Task: estimate the HSE06 result for monoclinic Pd11SiIn4 (C2) (dopants far apart) (remark: doubtful: it includes the strain energy of another functional's geometry).
Answer: E_int of the pair (< 0 for attraction) -0.209 eV

Q: What does r2SCAN+SOC give for monoclinic Cu6As2PS7 (Pm) (dopants far apart) (remark: doubtful: it includes the strain energy of another functional's geometry)?
A: The E_int of the pair (< 0 for attraction) is -0.098 eV.

Q: What does CHGNet 0.3.0 (machine-learned potential) give for monoclinic Cd3Zn6Se3AsTe5 (Cm) (dopants far apart)?
A: The E_int of the pair (< 0 for attraction) is 0.024 eV.

Q: What does SevenNet-l3i5 (machine-learned potential) give for SrHf14Si9 (Cm) (close pair)?
A: The E_int of the pair (< 0 for attraction) is -0.400 eV.

Q: What does SevenNet-l3i5 (machine-learned potential) give for Ti2Nb6GaB7 (Fmm2) (middle pair)?
A: The E_int of the pair (< 0 for attraction) is -0.033 eV.

Q: What does HSE06 give for monoclinic Mg7AlPt4 (C2/m) (two solute atoms near each other) (remark: doubtful: it includes the strain energy of another functional's geometry)?
A: The E_int of the pair (< 0 for attraction) is -0.111 eV.

Task: estimate the HISS result for Au3Cu12Zn10Ag2 (C2/m) (close pair) (remark: doubtful: it includes the strain energy of another functional's geometry).
Answer: E_int of the pair (< 0 for attraction) 0.060 eV

Q: What does SevenNet-0 (machine-learned potential) give for Mg7CoGe6O21 (P-1) (close pair)?
A: The E_int of the pair (< 0 for attraction) is 0.629 eV.

Q: What does r2SCAN-L give for monoclinic Rh15Ir2Pt19 (Cm) (middle dopant–dopant configuration) (remark: doubtful: it includes the strain energy of another functional's geometry)?
A: The E_int of the pair (< 0 for attraction) is 0.000 eV.

Task: estimate the PBEsol result for Hf10MoGe5 (C2/m) (close pair) (remark: doubtful).
Answer: E_int of the pair (< 0 for attraction) -0.516 eV

Task: estimate the rVV10 result for triclinic Ge7SbSSe6Te (P1) (dopants far apart) (remark: doubtful: the reference from which the result counts may be unsound).
Answer: E_int of the pair (< 0 for attraction) -0.051 eV

Task: estimate the r2SCAN+D3(BJ) result for In8BiAs9 (R3m) (far pair) (remark: doubtful: it includes the strain energy of another functional's geometry).
Answer: E_int of the pair (< 0 for attraction) -0.058 eV

Task: estimate the mBEEF result for monoclinic Si10C9Br (Cm) (dopants far apart) (remark: doubtful: it includes the strain energy of another functional's geometry).
Answer: E_int of the pair (< 0 for attraction) -0.429 eV

Task: estimate the PET-MAD-S 1.6 (machine-learned potential) result for In4Al4S7I (P1) (close pair).
Answer: E_int of the pair (< 0 for attraction) 0.176 eV

Q: What does r²SCAN give for triclinic Li6Nb2PO6 (P1) (dopants far apart) (remark: doubtful: the reference from which the result counts may be unsound)?
A: The E_int of the pair (< 0 for attraction) is -0.019 eV.

Task: estimate the r2SCAN+D3(BJ)-ATM+SOC result for orthorhombic Mg4Pd9AuP4 (Cmmm) (middle dopant–dopant configuration) (remark: doubtful: it includes the strain energy of another functional's geometry).
Answer: E_int of the pair (< 0 for attraction) 0.007 eV